| Crystal | Space group | System | Method | Remark | Result |
|---|---|---|---|---|---|
| PuRu2Si2 | I4/mmm | (100) surface, 4.1 Å film | HSE06 | doubtful: the result may have an error that comes from the set-up or the analysis | maximum local spin moment 4.877 Bohr magnetons |
| WMo2S3Se3 | No. 156 | neutral molybdenum monovacancy (V_Mo) (next to 3 S and 3 Se), 36 atoms/cell | r2SCAN+D3(BJ) | doubtful: the moment doesn't fit the electron count, so bands are partly filled on this k-mesh | net spin magnetic moment per cell 1.875 Bohr magnetons; maximum local spin moment 0.248 Bohr magnetons |